{"compound": "antifluorite dilithium telluride", "method": "r2SCAN", "heat of formation [eV atom⁻¹]": -1.20, "experimental value": "formation enthalpy -85 kcal/mol, or -1.23 eV/atom (298 K)"}
{"compound": "LiRhF4", "space_group": "P21/c", "method": "r2SCAN", "net spin moment [μB/atom]": 0.00}
{"compound": "NaCuMnS₂", "space_group": "P3m1, #156", "method": "r2SCAN+rVV10", "electron density-of-states effective mass [m_e]": 4.45, "effective electron mass mn* in the direction of lowest mass [m_e]": 1.71, "heaviest principal electron mass [m_e]": 7.19, "energy of the next band above the CBM at the same k-point, relative to the CBM [eV]": 0.09, "density of states effective mass of holes mdh [m_e]": 1.91, "lowest hole effective mass in any crystal direction [m_e]": 0.57}
{"compound": "CaHfMnH₆", "space_group": "F4̄3m, #216", "method": "r2SCAN", "density [g cm⁻³]": 6.26, "energy of cohesion [eV atom⁻¹]": 3.21, "density of states at the Fermi energy [per eV per atom]": 0.259}
{"compound": "SmCo₂O₂", "space_group": "C2/m, #12", "method": "r2SCAN", "remark": "4f moments left out", "largest atom-resolved magnetic moment [μ_B]": 2.16, "Fermi-level spin polarization magnitude [%]": 50}
{"compound": "CrB-type yttrium monosilicide", "method": "r2SCAN", "ρ(300 K) [micro-ohm cm]": 23.7, "experimental value": "resistivity 51 μΩ cm (293 K)"}
{"compound": "CrP2", "space_group": "C2/m", "method": "r2SCAN", "density [g cm⁻³]": 5.04, "E_compound − E_competing phases [meV/atom]": 79, "energy of cohesion [eV atom⁻¹]": 3.77, "density of states at the Fermi energy [per eV per atom]": 0.20}
{"compound": "trigonal trimagnesium diarsenide", "method": "an optimally tuned hybrid with spin-orbit coupling", "calculated band-gap energy [eV]": 1.68, "experimental value": "Mg3As2 (cubic, Ia-3): band gap 2.6 eV"}
{"compound": "In₂NbMoS₄", "space_group": "Pmm2, #25", "method": "vdW-DF3-opt2", "density [g cm⁻³]": 5.53, "E_compound − E_competing phases [meV/atom]": -20, "density of states at the Fermi energy [per eV per atom]": 0.14}
{"compound": "BaCd₂PbBi", "space_group": "Cmcm, #63", "method": "r2SCAN", "net spin moment [μB/atom]": 0.00}
{"compound": "TaOBr3", "space_group": "Immm", "method": "HSE06+D3", "net spin moment [μB/atom]": 0.00}
{"compound": "lanthanum copper oxysulfide (LaCuOS)", "space_group": "P4/nmm, #129", "method": "HSE06", "calculated smallest direct band-gap energy Eg,dir [eV]": 2.89, "experimental value": "band gap 3.1 eV (ZrCuSiAs type)"}
{"compound": "BeGeN₂", "space_group": "I4̄2d, #122", "method": "HSE06", "heat of formation [eV atom⁻¹]": -0.68}
{"compound": "RuBe", "space_group": "Cmcm, #63", "method": "r2SCAN", "calculated band-gap energy [eV]": 0.00}
{"compound": "KSn(SO₄)F", "space_group": "P1̄, #2", "method": "HSE06", "calculated band-gap energy [eV]": 4.79}
{"compound": "In₂Ge₃Se₂Cl₂", "space_group": "P3̄m1, #164", "method": "r2SCAN+rVV10", "net spin moment [μB/atom]": 0.00}